Q: What does r²SCAN+rVV10 give for TlCdClF₂ (space group P4mm)?
A: The formation energy from the elements is -1.95 eV/atom.

Q: What does r²SCAN give for a Sc₃Hf₂B₄N₃(01-15) slab (space group R-3m)?
A: The surface energy per unit area is 2.47 J/m2.

Q: What does HSE06 give for Mg4W3Mo2N10H2 (space group P63/mmc)?
A: The calculated direct gap E_g^dir is 2.31 eV and the calculated band gap with SOC is 0.89 eV.

Task: estimate the r²SCAN result for the (10-10) facet of cesium nickel carbide Cs₂NiC₂ (space group P-3m1) (remark: on (10−10), next to Ni).
Answer: dissociative adsorption barrier of gas-phase H₂ (r2SCAN) 0.11 eV, r2SCAN activation energy for dissociation of adsorbed H₂ 0.21 eV, DFT-r2SCAN transition-state energy for bond cleavage in H₂ 0.11 eV and final-state energy for H₂ dissociation onto adjacent sites (r2SCAN) 0.06 eV

Task: estimate the r²SCAN result for the sodium barium tantalum oxide NaBa₃TaO₆ (space group R-3c).
Answer: volume per atom 16.6 Å^3/atom

Q: What does r²SCAN+U give for the magnesium cobalt manganese oxide Mg₃Co₂Mn₂O₈ (space group C2/m)?
A: The G is 89 GPa and the elastic modulus is 225 GPa.

Q: What does r²SCAN give for the yttrium aluminum silicide Y₂AlSi₂ (space group Immm) (elements: metals)?
A: The lowest formation energy of an A_B + B_A antisite defect pair is 1.19 eV.

Q: What does the study of a defect (r²SCAN+rVV10, against HSE06's band edges, with one trapped carrier's self-interaction removed) give for the point defect K_Ba in barium lanthanum sulfide Ba₉La₂S₁₂ (space group C2/m)?
A: The dopant formation energy ΔE_f at E_F = E_VBM + E_g/2 is 0.27 eV.

Q: What does r²SCAN give for NaHf₅Ti₂Si₇Te₇ (space group Cc)?
A: The G is 19 GPa and the elastic modulus is 48 GPa.

Q: What does r²SCAN+rVV10 give for ordered BeTe₀.₇₅Se₀.₂₅ (space group I-42m)?
A: The bulk modulus B_0 is 65 GPa.

Task: estimate the r²SCAN+rVV10 result for the (001) surface of Ba2HfO4 (space group I4/mmm).
Answer: surface energy per unit area 0.73 J/m2

Task: estimate the r²SCAN result for the (100) surface of Cr5Ge3 (space group Cc).
Answer: surface energy per unit area 1.39 J/m2

Task: estimate the r²SCAN result for LaPt4 (space group P6/mmm).
Answer: G 44 GPa and elastic modulus 121 GPa

Task: estimate the r²SCAN+rVV10 result for the (110) surface of HfTi2O6 (space group C2/m).
Answer: semilocal EA 4.05 eV and depth of the valence band maximum below the vacuum level in semilocal DFT 7.47 eV

Q: What does RPBE give for the (101) surface of CaCoSi (space group Pnma) (remark: on (101), next to Ca, Co and Si)?
A: The dissociative adsorption barrier of gas-phase N₂ (RPBE) is 0.31 eV, the dissociation barrier of adsorbed N₂ (RPBE) is 1.29 eV, the RPBE energy of the N₂ dissociation transition state relative to the gas-phase molecule and clean surface is 0.31 eV and the RPBE energy of N₂ fragments coadsorbed on neighboring sites is -0.90 eV.

Q: What does vdW-DF-cx give for Bi₃SbSe₄S₄ (space group Cm)?
A: The volume per atom is 25.4 Å^3/atom.

Q: What does r²SCAN+U give for Al2VO4 (space group Pmma)?
A: The bulk modulus B_0 is 203 GPa.

Q: What does PBEsol give for ordered ZrGe₀.₁₂₅Si₀.₈₇₅ (space group Pm)?
A: The magnetic moment is 0.00 μB/atom.

Q: What does r²SCAN give for Ag7Ga8MoTe4S12 (space group P1)?
A: The maximum magnetic moment on an individual atom is 2.76 Bohr magnetons, the magnetization is 0.00 T and the energy change from FM to the most stable non-FM ordering is -32 meV per magnetic atom.

Task: estimate the r²SCAN result for the thallium yttrium tungsten oxide TlYW₂O₈ (space group I-4).
Answer: ρ 7.62 g/cc, decomposition energy (negative if stable) 111 meV per atom and E_coh 6.20 eV/atom

Q: What does r²SCAN give for Na₂La₂AlV₂O₁₀ (space group I4/mmm)?
A: The volume per atom is 11.4 Å^3/atom.

Q: What does r²SCAN give for Pd5IrTe4 (space group C2)?
A: The bulk modulus B_0 is 96 GPa.

Task: estimate the r²SCAN+rVV10 result for the cesium vanadium tin antimonide Cs₂V₃Sn₂Sb₃ (space group R-3m).
Answer: maximum magnetic moment on an individual atom 1.11 Bohr magnetons, magnetization 0.01 T, modulus of the electron spin polarization P(E_F) 20 % and energy change from FM to the most stable non-FM ordering -25 meV per magnetic atom

Q: What does rev-vdW-DF2 give for CuAl3Si2O9 (space group Cm)?
A: The volume per atom is 11.1 Å^3/atom.